Simulation summary

Formula & Symmetry & Method & Remark & Result \\
\hline
AlGa2InP4 & C2/m, no. 12 & MACE-MPA-0 (machine-learned potential) & without LO-TO splitting & highest zone-center phonon frequency 277 cm⁻¹ \\
GaMo & Cmcm, no. 63 & hybrid DFT (HSE06) & - & volume 14.9 Å³ per atom \\